Calculated properties

With rev-vdW-DF2//r²SCAN+rVV10, we obtain for the etch step F2(g) → F (on a further Si) + F (on the site's own Si and its neighbour Si), with the surface's Si-Si parted (the first reaction of F2 near the Si-O back bond of (*O)(*Si)(*SiF)SiF; O inserted in one of its back bonds) on Si(100)-(2×1):F with one F on each dimer atom (periodic surface cell, 1.18 nm² in area) (remark: not checked against measurements) a binding energy of the reactant on the surface before reaction (negative if bound) of -0.10 eV and a reaction energy relative to the separated reactants of -6.50 eV.